amorphous HfO$_2$ with 6.7 OH per 100 Å² of surface, H2O adsorbed on a full inhibitor layer of 1-hexyne (bound by BuCCH + OH* → C6H9* + H2O; 5.0 per nm²), lateral cell area: 1.19 nm²
functional: transition-state theory on ωB97M-V//r2SCAN+rVV10
remark: r2SCAN+rVV10 missed its lab check on layers' densities and losses; one patch of a glass that a learned potential made; the reference surface relaxed to a lower form
activation energy of non-dissociative desorption at 250 °C (Arrhenius): 0.81 eV
150 °C rate constant for desorption as the intact molecule, as log10(k/s⁻¹): 6.9
250 °C rate constant for desorption as the intact molecule, as log10(k/s⁻¹): 8.8
350 °C rate constant for desorption as the intact molecule, as log10(k/s⁻¹): 10.1
450 °C rate constant for desorption as the intact molecule, as log10(k/s⁻¹): 10.9

NH$_2$-covered SiO$_2$(101) in the α-cristobalite phase with an areal density of 4.9 NH$_2$/nm², methoxo(methyl)bis(methylcyclopentadienyl)hafnium adsorbed, lateral cell area: 1.63 nm²
functional: transition-state theory on rev-vdW-DF2//r2SCAN+rVV10
remark: not checked against measurements; the slab has a lower form; the surface is metastable, as it has a lower form
activation energy of non-dissociative desorption at 250 °C (Arrhenius): 0.70 eV
150 °C rate constant for desorption as the intact molecule, as log10(k/s⁻¹): 10.2
250 °C rate constant for desorption as the intact molecule, as log10(k/s⁻¹): 11.8
350 °C rate constant for desorption as the intact molecule, as log10(k/s⁻¹): 12.9